formula, symmetry, case, functional, result
GeSi3, R-3m, -, "the study of doping limits (r2SCAN+rVV10, against HSE06's band edges)", depth of the n-type pinning level below the bottom of the conduction band -1.28 eV
Cs2As6Te, P1, -, r2SCAN+rVV10, atomic volume 38.4 Å^3/atom
MgLaGe, P4/nmm, ISPIN = 1, DFT-r2SCAN, mass density 5.27 g/cc; atomization energy per atom 3.85 eV atom⁻¹; total DOS at the Fermi energy 1.088 per eV per atom
Pd16AlBi7, I4mm, -, DFT-r2SCAN, calculated band gap 0.00 eV
Be2Cs3AsS2, C2/m, -, HSE06+D3, magnetic moment per atom 0.00 Bohr magnetons per atom
CsC8Bi3, P2_1/m, -, r2SCAN+rVV10, incompressibility 54 GPa
LBO (LiB3O5), Pna21, (210) surface, DFT-r2SCAN, surface formation energy 0.82 J m-2
LiBiO4H2, C2/m, -, r2SCAN+rVV10, atomic volume 10.3 Å^3/atom
Ta16Ca7TeO48, I4/mmm, -, "G0W0 from r2SCAN, before the exciton", "calculated QP gap Eg (G₀W₀, no e–h interaction) 2.58 eV"
Hg2Ti, P6_3/mmc, ISPIN = 1, DFT-r2SCAN, mass density 12.34 g/cc; atomization energy per atom 1.78 eV atom⁻¹; total DOS at the Fermi energy 0.838 per eV per atom
SrNaSbO4, P2_1/c, -, DFT-r2SCAN, shear modulus μ 41 GPa; elastic modulus (E) 105 GPa
MgGeTeO6, P4_2nm, -, r2SCAN+rVV10, formation enthalpy -1.86 eV atom⁻¹
Hf4InS8, P-3m1, -, DFT-r2SCAN, magnetic moment per atom 0.00 Bohr magnetons per atom
NbLi3Se4, Pna2_1, -, r2SCAN+rVV10, formation enthalpy -1.14 eV atom⁻¹
GaBiO3, R-3, -, HSE06+D3, calculated minimum direct band gap 4.26 eV; mass density 7.67 g/cc
indium mononitride, P4_2/mnm, (100) face, DFT-r2SCAN, valence band maximum below the vacuum level 5.24 eV